DFT results

Crystal; Space group; Case; Functional; Remark; Result
CrBr3; -; free-standing 2D crystal, under an in-plane biaxial strain of +1.5%; r2SCAN+rVV10; doubtful; theoretical VBM–CBM gap 2.08 eV
TiTa; Cmmm, no. 65; -; PET-OMat-S (machine-learned potential); -; lowest ω_opt(Γ) (< 0 if imaginary) -38.81 cm⁻¹